r²SCAN predicts that substitutional germanium adjacent to fluorine in an interstitial position (Ge_Si–F_i) in diamond cubic elemental silicon (net charge +1 e) (remark: such values missed their lab check; one k-point can split like atoms by about 0.3 eV; the frozen core may make Si's shifts 10 to 20% too large) has an average change in silicon 2p binding energy from its perfect-crystal value for 2 atoms 4.0 Å from the defect center (initial-state approximation) of 0.34 eV, a Si 2p BE(defective) − BE(pristine), initial state only, 2-atom mean for the lower-valued of 2 kinds of site at 4.6 Å from the defect centre of 0.26 eV, a Si 2p BE(defective) − BE(pristine), initial state only, single atom, higher-valued of 2 kinds of site at 4.6 Å from the defect centre of 0.34 eV, an average change in silicon 2p binding energy from its perfect-crystal value for 2 atoms 4.9 Å from the defect center (initial-state approximation) of 0.22 eV, an initial-state Si 2p BE shift vs. pristine bulk (one atom at 5.3 Å from the defect center, lower-valued of 2 distinct environments there) of 0.16 eV and a Si 2p BE(defective) − BE(pristine), initial state only, single atom, higher-valued of 2 kinds of site at 5.3 Å from the defect centre of 0.34 eV.